First-principles data

crystal & case & theory & distance from Cu to P (the 4 nearest P) [Å] & stretching force constant between Cu and P (the 4 nearest P) [eV/Å²] \\
\hline
zinc-blende indium phosphide & Cu(In) defect, charge state -2 & PBEsol & 2.30 & 3.6 \\